- LiMn2S4 [#10]: DFT (r2SCAN) enthalpy of formation -0.98 eV/atom
- La2Mg4PtAg [#38]: DFT (r2SCAN) N(E_F) including spin-orbit coupling 0.51 per eV per atom
- LiC2HO4·H2O [#1]: DFT (r2SCAN) B_0 34 GPa
- LaNiPdGa [#164]: DFT (r2SCAN) occupation n_5d per La atom 2.1, occupied La 5d band center relative to the Fermi level -2.52 eV, occupation n_4f per La atom 0.2, occupied La 4f band center relative to the Fermi level -2.01 eV, occupation n_3d per Ni atom 8.9, occupied Ni 3d band center relative to the Fermi level -1.91 eV
- Nb2Ru3Pt3 [#47]: DFT (r2SCAN) second-order elastic constant C11 465 GPa, second-order elastic constant C12 187 GPa, second-order elastic constant C13 220 GPa, second-order elastic constant C22 473 GPa, second-order elastic constant C23 206 GPa, second-order elastic constant C33 445 GPa
- Hf5Al11 [#99]: DFT (r2SCAN) ε_2^inter(0.5 eV) 63, ε_2^inter(0.75 eV) 47, ε_2^inter(1 eV) 36, ε_2^inter(1.25 eV) 32, ε_2^inter(1.5 eV) 30, ε_2^inter(2 eV) 27
- Ba2CuAgAs2 [#187]: r2SCAN+rVV10 band gap pressure coefficient -8.3 meV/GPa, calculated band gap volume deformation potential 0.46 eV, calculated a_V (lowest direct gap) -3.59 eV, bulk modulus 55.2 GPa
- LaBiSe [#139]: r2SCAN+rVV10 average volume per atom 29.4 A^3/atom
- Rb3ScPu2Te6 [#12]: r2SCAN+rVV10 calculated band gap 0.65 eV
- BaNi4Bi12 [Im-3]: r2SCAN+rVV10 400–700 nm absorption cross section per volume of a sphere in water in the small-particle limit 12 μm²/μm³, 700–1350 nm absorption cross section per volume of a sphere in water in the small-particle limit 3.5 μm²/μm³
- Ta2Co12P7 [#174]: DFT (r2SCAN) Ta 5d PDOS at E_F (states/eV/Ta atom) 0.69, Co 3d PDOS at E_F (states/eV/Co atom) 0.37, P 3p PDOS at E_F (states/eV/P atom) 0.11
- Y2Zr3Ni2 [C2/m]: DFT (r2SCAN) ε_2^inter(3 eV) 13, ε_2^inter(5 eV) 6.7
- V2Cr3Si3 [Ibam]: DFT (r2SCAN) average volume per atom 12.7 A^3/atom
- Hf2ZrCu4Ge4 [#71]: DFT (r2SCAN) λ at the reflectance dip 700 nm, reflectance R(λ_dip) 46 %
- Hf2Co2Ir2GaAl [P-4m2]: DFT (r2SCAN) volume dependence of the magnetic moment, ∂ln m/∂ln V 1.10, bulk modulus 197 GPa
- Er(NO3)3 [#14]: r2SCAN+rVV10 electron effective mass along [010] 2.6 m_0, electron effective mass along c 3.3 m_0, electron effective mass m* parallel to the reciprocal axis a* 24 m_0